Calculations on the reactant complex of the gas-phase abstraction ReF6 + SiH3 → ReF5 + SiH3F (triplet) with r2SCAN-D4//ωB97X-D3(BJ) (remark: not checked against measurements; strong spin-orbit coupling is left out) yield a ΔH(298 K) relative to separated reactants of -11.6 kJ mol⁻¹.